{"compound": "the gas-phase dissociative electron attachment e⁻ + MoO2Cl(OH) → MoOCl(OH)⁻ + O", "method": "r2SCAN-D4//ωB97X-D3(BJ)", "remark": "not checked against measurements", "thermodynamic threshold energy at 0 K [eV]": 5.12}
{"compound": "Al(CH3CH(CH2)CH3)2F* → Al(CH3CH(CH2)CH3)2* + F* on the Al/Co-terminated CoAl(110) surface", "method": "harmonic transition-state theory on rev-vdW-DF2", "remark": "this method missed its lab check on barriers; only an estimate, as no saddle converged", "decadic logarithm of the forward rate coefficient in s⁻¹ at 200 °C": 6.2, "decadic logarithm of the forward rate coefficient in s⁻¹ at 300 °C": 7.5, "decadic logarithm of the forward rate coefficient in s⁻¹ at 400 °C": 8.3, "log10 of the reverse rate coefficient in s⁻¹ per surface site at 300 °C, for unit coverages of the reacting species": 11.1, "common logarithm of the reaction probability per molecule striking the surface from the gas at 300 °C": 0.0}
{"compound": "diamond cubic elemental silicon", "system": "complex of N in an interstitial position and Sn on a lattice site, charge 0, spin 1/2, about Cs symmetry, nucleus: Sn with 4 Si at 2.55 to 2.64 Å, part of the defect, 3.22 Å from the atom with the most spin", "method": "HSE06 hybrid DFT", "remark": "sensitive to the k-mesh; the isotropic part lacks core polarization", "a_iso(¹¹⁹Sn) [MHz]": -619, "anisotropic part (A∥ − a)/2 of the ¹¹⁹Sn hyperfine interaction [MHz]": 28.8}
{"compound": "defect complex of N_O and F near the interface of amorphous Al2O3 on amorphous InGaZnO4", "system": "z = 6.5 Å into amorphous InGaZnO4, with z = 0 at interface 1", "method": "HISS", "remark": "one site in one model; includes a wider rearrangement of the stack; its depth differs with its charge; not checked against measurements", "binding energy E_b referenced to an isolated F atom, positive for a bound state, with the defect charge unchanged at +3 [eV]": 3.39, "binding energy E_b referenced to an isolated F atom, positive for a bound state, with the defect charge unchanged at +1 [eV]": 3.37}
{"compound": "N–Zn pair (neutral atoms, isolated)", "system": "lowest potential curve found, separated-atom asymptote set to zero", "method": "scalar-relativistic ωB97M-V", "remark": "not checked against measurements", "V(r = 1.5 Å) [eV]": 1.954, "V(r = 1.6 Å) [eV]": 1.086, "V(r = 1.8 Å) [eV]": 0.012, "V(r = 2 Å) [eV]": -0.213}
{"compound": "amorphous mixed oxide of indium, gallium and zinc in the atomic proportions 1:1:2", "system": "Zn atom (neighbours O at 1.92, 1.94, 2.11, 2.14 and 2.26 Å; nearest metal Zn at 2.77 Å; 3.85 Å from the defect) at interstitial H (charge 0; as H on metal; nearest metals Zn at 1.7 Å, Zn at 1.7 Å, Ga at 2.7 Å, Zn at 3.1 Å and In at 3.2 Å)", "method": "HSE06 on r2SCAN geometries", "remark": "a learned potential made the glass; the structure isn't a minimum in HSE06; this form is never the stable one in HSE06", "s-orbital spin population in the atom's PAW sphere [electrons]": -0.001, "p-orbital spin population in the atom's PAW sphere [electrons]": 0.000, "d-orbital spin population in the atom's PAW sphere [electrons]": 0.004}
{"compound": "bare Mo(110)", "system": "dicarbonyl(methylcyclopentadienyl)(nitrosyl)molybdenum adsorbed on a full inhibitor layer of bis(dimethylamino)dimethylsilane (bound by SiMe2(NMe2)2 → SiC6H17N2* + ½ H2; 2.0 per nm²), 1.54 nm² cell", "method": "transition-state theory on r2SCAN+rVV10", "remark": "not checked against measurements; with estimated vibrations", "activation energy of non-dissociative desorption at 250 °C (Arrhenius) [eV]": 0.59, "log10 of the pre-exponential factor for molecular desorption in s⁻¹ at 250 °C": 17.9, "log10 k_des (k_des in s⁻¹) for desorption of the intact molecule at 150 °C": 10.8, "log10 k_des (k_des in s⁻¹) for desorption of the intact molecule at 250 °C": 12.2, "log10 k_des (k_des in s⁻¹) for desorption of the intact molecule at 350 °C": 13.1}
{"compound": "α-cristobalite SiO2(101) with 4.9 single silanols per nm²", "system": "etch step (*O)Si(OH)3 + H3PO4(g) → *OH + Si(OH)3(OPO(OH)2)(g) (H3PO4 breaking the last Si-O back bond; once the site has reacted with 2 H2O), 1.63 nm² cell", "method": "rev-vdW-DF2//r2SCAN+rVV10", "remark": "not checked against measurements", "energy of adsorption before reaction (negative = favourable) [eV]": -1.27, "ΔE_rxn with reactants and products at infinite separation [eV]": 0.51, "E(separated products) − E(separated reactants) at the best site found [eV]": 0.34}